DFT results

## initially bare TiN(100), with N replaced by 3 F at 1.4 per nm², recoil ejection of TiF from the surface, kick along the outward normal to the group TiF as a whole, which has 4 Ti-N and 1 Ti-F bonds to the surface and whose Ti lies 1.79 Å below the highest atom, 0.71 nm² cell at 0 K, one trajectory after a recoil of 8.397 eV
r²SCAN molecular dynamics results
height gain of the TiF after 10.41 fs: 0.50 Å
height gain of the TiF after 22.28 fs: 1.04 Å
height gain of the TiF after 35.51 fs: 1.55 Å
height gain of the TiF after 50.51 fs: 2.02 Å
height gain of the TiF after 70.16 fs: 2.53 Å
height gain of the TiF after 92.61 fs: 3.00 Å